First-principles data

## zincblende InP (No. 216)
PBE0 results
calculated band gap: 1.9 eV
experiment: band gap 1.34 eV (zincblende, 300 K)

## Pt1 Se4 Sn1, nanosheet, in-plane ε_xx = ε_yy = -3%
GGA-PBEsol results
ionization potential: 5.3 eV

## B20 MnSi (No. 198), under uniaxial strain of +1% in the [110] direction
AM05 results
density of states within about 0.2 eV of the Fermi level: 0.747 states/eV per atom
spin polarisation near the Fermi level: -34.22 %
largest spin moment on one atom: 0.912 μB
experiment: unstrained MnSi (B20, P213): ordered moment 0.4 μB (for Mn, approximate, helical ordered state)

## cubic CaNbO3
DFT-LDA results
volume: 12 Å³ per atom

## orthorhombic Ca1 Fe2 O1 S2 (No. 59)
GGA-PBEsol results
calculated band gap: 0.0 eV

## TiVO4 (Cmmm), -2% uniaxial strain along [001]
GGA-PBE results
calculated band gap: 0.0 eV

## Ru2AsSi (Fm-3m)
r2SCAN meta-GGA results
remark: without LO-TO splitting
highest zone-center phonon frequency: 262 cm⁻¹

## Ag2ZnSnTe4 (Fmm2)
GGA-PBEsol results
volume: 31 Å³ per atom